{"compound": "Li₂ZnW₂O₈", "space_group": "#2", "method": "r²SCAN", "root mean square displacement (RMSD) of W along the crystallographic a axis at 298 K [Å]": 0.065, "rms displacement u_rms of W along [010] at T = 298 K [Å]": 0.064, "root-mean-square displacement of tungsten along the c axis at 298 K [Å]": 0.065, "root mean square displacement (RMSD) of O along the crystallographic a axis at 298 K [Å]": 0.083, "rms displacement u_rms of O along [010] at T = 298 K [Å]": 0.084, "root-mean-square displacement of oxygen along the c axis at 298 K [Å]": 0.085}
{"compound": "CuC₄N₂H₄Cl₂", "space_group": "#12", "method": "r2SCAN+rVV10", "root mean square displacement (RMSD) of N along the crystallographic a axis at 298 K [Å]": 0.133, "rms displacement u_rms of N along [010] at T = 298 K [Å]": 0.086, "root-mean-square displacement of nitrogen along the c axis at 298 K [Å]": 0.145, "root mean square displacement (RMSD) of H along the crystallographic a axis at 298 K [Å]": 0.162, "rms displacement u_rms of H along [010] at T = 298 K [Å]": 0.157, "root-mean-square displacement of hydrogen along the c axis at 298 K [Å]": 0.256}
{"compound": "Sr₂ZnO₃", "space_group": "#62", "method": "r²SCAN", "root mean square displacement (RMSD) of O along the crystallographic a axis at 298 K [Å]": 0.086, "rms displacement u_rms of O along [010] at T = 298 K [Å]": 0.084, "root-mean-square displacement of oxygen along the c axis at 298 K [Å]": 0.087}
{"compound": "MgSiO3", "space_group": "Pbca", "method": "r²SCAN", "root mean square displacement (RMSD) of O along the crystallographic a axis at 298 K [Å]": 0.072, "rms displacement u_rms of O along [010] at T = 298 K [Å]": 0.073, "root-mean-square displacement of oxygen along the c axis at 298 K [Å]": 0.078}
{"compound": "2H-gallium monosulfide", "method": "r2SCAN+rVV10", "root-mean-square displacement of gallium along the c axis at 298 K [Å]": 0.111, "rms displacement of Ga perpendicular to c at 298 K [Å]": 0.101, "root-mean-square displacement of sulfur along the c axis at 298 K [Å]": 0.119, "rms displacement of S perpendicular to c at 298 K [Å]": 0.094}
{"compound": "MgCuAl₂", "space_group": "#63", "method": "r²SCAN", "root mean square displacement (RMSD) of Mg along the crystallographic a axis at 298 K [Å]": 0.107, "rms displacement u_rms of Mg along [010] at T = 298 K [Å]": 0.085, "root-mean-square displacement of magnesium along the c axis at 298 K [Å]": 0.130, "root mean square displacement (RMSD) of Cu along the crystallographic a axis at 298 K [Å]": 0.076, "rms displacement u_rms of Cu along [010] at T = 298 K [Å]": 0.086, "root-mean-square displacement of copper along the c axis at 298 K [Å]": 0.082}
{"compound": "ZnNi₄O₈", "space_group": "#166", "method": "r2SCAN+U", "root-mean-square displacement of zinc along the c axis at 298 K [Å]": 0.063, "rms displacement of Zn perpendicular to c at 298 K [Å]": 0.096, "root-mean-square displacement of nickel along the c axis at 298 K [Å]": 0.072, "rms displacement of Ni perpendicular to c at 298 K [Å]": 0.053, "root-mean-square displacement of oxygen along the c axis at 298 K [Å]": 0.076, "rms displacement of O perpendicular to c at 298 K [Å]": 0.067}
{"compound": "ordered Ba₀.₅Ca₀.₅S", "space_group": "#166", "method": "r2SCAN+rVV10", "root-mean-square displacement of barium along the c axis at 298 K [Å]": 0.096, "rms displacement of Ba perpendicular to c at 298 K [Å]": 0.093, "root-mean-square displacement of calcium along the c axis at 298 K [Å]": 0.092, "rms displacement of Ca perpendicular to c at 298 K [Å]": 0.099, "root-mean-square displacement of sulfur along the c axis at 298 K [Å]": 0.095, "rms displacement of S perpendicular to c at 298 K [Å]": 0.096}
{"compound": "RbZn₄As₂P", "space_group": "#123", "method": "r²SCAN", "root-mean-square displacement of rubidium along the c axis at 298 K [Å]": 0.156, "rms displacement of Rb perpendicular to c at 298 K [Å]": 0.152, "root-mean-square displacement of zinc along the c axis at 298 K [Å]": 0.141, "rms displacement of Zn perpendicular to c at 298 K [Å]": 0.124, "root-mean-square displacement of arsenic along the c axis at 298 K [Å]": 0.109, "rms displacement of As perpendicular to c at 298 K [Å]": 0.110}
{"compound": "BaLaZrN₃", "space_group": "#11", "method": "r²SCAN", "root mean square displacement (RMSD) of Ba along the crystallographic a axis at 298 K [Å]": 0.084, "rms displacement u_rms of Ba along [010] at T = 298 K [Å]": 0.090, "root-mean-square displacement of barium along the c axis at 298 K [Å]": 0.086, "root mean square displacement (RMSD) of La along the crystallographic a axis at 298 K [Å]": 0.078, "rms displacement u_rms of La along [010] at T = 298 K [Å]": 0.071, "root-mean-square displacement of lanthanum along the c axis at 298 K [Å]": 0.072}
{"compound": "AgCuPO4", "space_group": "P21/c", "method": "r²SCAN", "root mean square displacement (RMSD) of Ag along the crystallographic a axis at 298 K [Å]": 0.111, "rms displacement u_rms of Ag along [010] at T = 298 K [Å]": 0.137, "root-mean-square displacement of silver along the c axis at 298 K [Å]": 0.119, "root mean square displacement (RMSD) of Cu along the crystallographic a axis at 298 K [Å]": 0.112, "rms displacement u_rms of Cu along [010] at T = 298 K [Å]": 0.079, "root-mean-square displacement of copper along the c axis at 298 K [Å]": 0.107}
{"compound": "BaSrGeO₄", "space_group": "#19", "method": "r²SCAN", "root mean square displacement (RMSD) of Ge along the crystallographic a axis at 298 K [Å]": 0.071, "rms displacement u_rms of Ge along [010] at T = 298 K [Å]": 0.071, "root-mean-square displacement of germanium along the c axis at 298 K [Å]": 0.070, "root mean square displacement (RMSD) of O along the crystallographic a axis at 298 K [Å]": 0.113, "rms displacement u_rms of O along [010] at T = 298 K [Å]": 0.109, "root-mean-square displacement of oxygen along the c axis at 298 K [Å]": 0.116}
{"compound": "BaYSi₄N₇", "space_group": "#186", "method": "r²SCAN", "root-mean-square displacement of barium along the c axis at 298 K [Å]": 0.067, "rms displacement of Ba perpendicular to c at 298 K [Å]": 0.069, "root-mean-square displacement of yttrium along the c axis at 298 K [Å]": 0.056, "rms displacement of Y perpendicular to c at 298 K [Å]": 0.058, "root-mean-square displacement of silicon along the c axis at 298 K [Å]": 0.053, "rms displacement of Si perpendicular to c at 298 K [Å]": 0.054}
{"compound": "Hf₂ZrNi₄As₄", "space_group": "#6", "method": "r²SCAN", "root mean square displacement (RMSD) of Hf along the crystallographic a axis at 298 K [Å]": 0.067, "rms displacement u_rms of Hf along [010] at T = 298 K [Å]": 0.067, "root-mean-square displacement of hafnium along the c axis at 298 K [Å]": 0.063, "root mean square displacement (RMSD) of Zr along the crystallographic a axis at 298 K [Å]": 0.060, "rms displacement u_rms of Zr along [010] at T = 298 K [Å]": 0.066, "root-mean-square displacement of zirconium along the c axis at 298 K [Å]": 0.068}
{"compound": "Ca3Ga2Sn2SiO12", "space_group": "I41/acd", "method": "r²SCAN", "root-mean-square displacement of silicon along the c axis at 298 K [Å]": 0.056, "rms displacement of Si perpendicular to c at 298 K [Å]": 0.060, "root-mean-square displacement of oxygen along the c axis at 298 K [Å]": 0.075, "rms displacement of O perpendicular to c at 298 K [Å]": 0.075}
{"compound": "BaZn₂", "space_group": "#15", "method": "r²SCAN", "root mean square displacement (RMSD) of Ba along the crystallographic a axis at 298 K [Å]": 0.145, "rms displacement u_rms of Ba along [010] at T = 298 K [Å]": 0.143, "root-mean-square displacement of barium along the c axis at 298 K [Å]": 0.138, "root mean square displacement (RMSD) of Zn along the crystallographic a axis at 298 K [Å]": 0.145, "rms displacement u_rms of Zn along [010] at T = 298 K [Å]": 0.147, "root-mean-square displacement of zinc along the c axis at 298 K [Å]": 0.160}
{"compound": "K₂AgP", "space_group": "#63", "method": "r2SCAN+rVV10", "root mean square displacement (RMSD) of K along the crystallographic a axis at 298 K [Å]": 0.157, "rms displacement u_rms of K along [010] at T = 298 K [Å]": 0.153, "root-mean-square displacement of potassium along the c axis at 298 K [Å]": 0.159, "root mean square displacement (RMSD) of Ag along the crystallographic a axis at 298 K [Å]": 0.151, "rms displacement u_rms of Ag along [010] at T = 298 K [Å]": 0.119, "root-mean-square displacement of silver along the c axis at 298 K [Å]": 0.116}
{"compound": "barium nickel tetrafluoride (BaNiF₄)", "space_group": "#36", "method": "r2SCAN+U", "root mean square displacement (RMSD) of Ba along the crystallographic a axis at 298 K [Å]": 0.080, "rms displacement u_rms of Ba along [010] at T = 298 K [Å]": 0.137, "root-mean-square displacement of barium along the c axis at 298 K [Å]": 0.112, "root mean square displacement (RMSD) of Ni along the crystallographic a axis at 298 K [Å]": 0.081, "rms displacement u_rms of Ni along [010] at T = 298 K [Å]": 0.085, "root-mean-square displacement of nickel along the c axis at 298 K [Å]": 0.081}
{"compound": "Pd2In", "space_group": "Pnma", "method": "r²SCAN", "root mean square displacement (RMSD) of Pd along the crystallographic a axis at 298 K [Å]": 0.094, "rms displacement u_rms of Pd along [010] at T = 298 K [Å]": 0.088, "root-mean-square displacement of palladium along the c axis at 298 K [Å]": 0.091, "root mean square displacement (RMSD) of In along the crystallographic a axis at 298 K [Å]": 0.092, "rms displacement u_rms of In along [010] at T = 298 K [Å]": 0.085, "root-mean-square displacement of indium along the c axis at 298 K [Å]": 0.085}
{"compound": "CaSmCuO3Cl", "space_group": "P4/nmm", "method": "r²SCAN", "root-mean-square displacement of oxygen along the c axis at 298 K [Å]": 0.114, "rms displacement of O perpendicular to c at 298 K [Å]": 0.083, "root-mean-square displacement of chlorine along the c axis at 298 K [Å]": 0.107, "rms displacement of Cl perpendicular to c at 298 K [Å]": 0.114}
{"compound": "CsFeS₂", "space_group": "#71", "method": "r2SCAN+rVV10", "root mean square displacement (RMSD) of Cs along the crystallographic a axis at 298 K [Å]": 0.163, "rms displacement u_rms of Cs along [010] at T = 298 K [Å]": 0.167, "root-mean-square displacement of cesium along the c axis at 298 K [Å]": 0.167, "root mean square displacement (RMSD) of Fe along the crystallographic a axis at 298 K [Å]": 0.103, "rms displacement u_rms of Fe along [010] at T = 298 K [Å]": 0.138, "root-mean-square displacement of iron along the c axis at 298 K [Å]": 0.153}
{"compound": "Ba₂CoSbO₆", "space_group": "#139", "method": "r2SCAN+U", "root-mean-square displacement of barium along the c axis at 298 K [Å]": 0.071, "rms displacement of Ba perpendicular to c at 298 K [Å]": 0.072, "root-mean-square displacement of cobalt along the c axis at 298 K [Å]": 0.054, "rms displacement of Co perpendicular to c at 298 K [Å]": 0.082, "root-mean-square displacement of antimony along the c axis at 298 K [Å]": 0.052, "rms displacement of Sb perpendicular to c at 298 K [Å]": 0.053}
{"compound": "C₂H₈ONI", "space_group": "#2", "method": "r2SCAN+rVV10", "root mean square displacement (RMSD) of I along the crystallographic a axis at 298 K [Å]": 0.180, "rms displacement u_rms of I along [010] at T = 298 K [Å]": 0.176, "root-mean-square displacement of iodine along the c axis at 298 K [Å]": 0.184}
{"compound": "YCrSeO₆", "space_group": "#163", "method": "r2SCAN+U", "root-mean-square displacement of yttrium along the c axis at 298 K [Å]": 0.059, "rms displacement of Y perpendicular to c at 298 K [Å]": 0.071, "root-mean-square displacement of chromium along the c axis at 298 K [Å]": 0.068, "rms displacement of Cr perpendicular to c at 298 K [Å]": 0.053, "root-mean-square displacement of selenium along the c axis at 298 K [Å]": 0.059, "rms displacement of Se perpendicular to c at 298 K [Å]": 0.051}
{"compound": "BP₃N₆", "space_group": "#14", "method": "r²SCAN", "root mean square displacement (RMSD) of B along the crystallographic a axis at 298 K [Å]": 0.057, "rms displacement u_rms of B along [010] at T = 298 K [Å]": 0.056, "root-mean-square displacement of boron along the c axis at 298 K [Å]": 0.057, "root mean square displacement (RMSD) of P along the crystallographic a axis at 298 K [Å]": 0.047, "rms displacement u_rms of P along [010] at T = 298 K [Å]": 0.047, "root-mean-square displacement of phosphorus along the c axis at 298 K [Å]": 0.052}
{"compound": "SrBiSbO₆", "space_group": "#163", "method": "r²SCAN", "root-mean-square displacement of oxygen along the c axis at 298 K [Å]": 0.099, "rms displacement of O perpendicular to c at 298 K [Å]": 0.092}
{"compound": "NaBa3PaO6", "space_group": "R-3c", "method": "r²SCAN", "root-mean-square displacement of oxygen along the c axis at 298 K [Å]": 0.108, "rms displacement of O perpendicular to c at 298 K [Å]": 0.118}
{"compound": "LiSrSb", "space_group": "#62", "method": "r2SCAN+rVV10", "root mean square displacement (RMSD) of Sb along the crystallographic a axis at 298 K [Å]": 0.098, "rms displacement u_rms of Sb along [010] at T = 298 K [Å]": 0.089, "root-mean-square displacement of antimony along the c axis at 298 K [Å]": 0.099}
{"compound": "Y₃Zn₁₁", "space_group": "#71", "method": "r²SCAN", "root mean square displacement (RMSD) of Y along the crystallographic a axis at 298 K [Å]": 0.087, "rms displacement u_rms of Y along [010] at T = 298 K [Å]": 0.095, "root-mean-square displacement of yttrium along the c axis at 298 K [Å]": 0.081, "root mean square displacement (RMSD) of Zn along the crystallographic a axis at 298 K [Å]": 0.095, "rms displacement u_rms of Zn along [010] at T = 298 K [Å]": 0.100, "root-mean-square displacement of zinc along the c axis at 298 K [Å]": 0.107}
{"compound": "CeHf3O8", "space_group": "P1", "method": "r²SCAN", "root mean square displacement (RMSD) of Ce along the crystallographic a axis at 298 K [Å]": 0.056, "rms displacement u_rms of Ce along [010] at T = 298 K [Å]": 0.059, "root-mean-square displacement of cerium along the c axis at 298 K [Å]": 0.060, "root mean square displacement (RMSD) of Hf along the crystallographic a axis at 298 K [Å]": 0.057, "rms displacement u_rms of Hf along [010] at T = 298 K [Å]": 0.057, "root-mean-square displacement of hafnium along the c axis at 298 K [Å]": 0.056}
{"compound": "WMo3", "space_group": "P2/m", "method": "r²SCAN", "root mean square displacement (RMSD) of W along the crystallographic a axis at 298 K [Å]": 0.048, "rms displacement u_rms of W along [010] at T = 298 K [Å]": 0.050, "root-mean-square displacement of tungsten along the c axis at 298 K [Å]": 0.050, "root mean square displacement (RMSD) of Mo along the crystallographic a axis at 298 K [Å]": 0.051, "rms displacement u_rms of Mo along [010] at T = 298 K [Å]": 0.051, "root-mean-square displacement of molybdenum along the c axis at 298 K [Å]": 0.051}
{"compound": "YMoN₃", "space_group": "#40", "method": "r²SCAN", "root mean square displacement (RMSD) of Y along the crystallographic a axis at 298 K [Å]": 0.065, "rms displacement u_rms of Y along [010] at T = 298 K [Å]": 0.099, "root-mean-square displacement of yttrium along the c axis at 298 K [Å]": 0.081, "root mean square displacement (RMSD) of Mo along the crystallographic a axis at 298 K [Å]": 0.056, "rms displacement u_rms of Mo along [010] at T = 298 K [Å]": 0.058, "root-mean-square displacement of molybdenum along the c axis at 298 K [Å]": 0.061}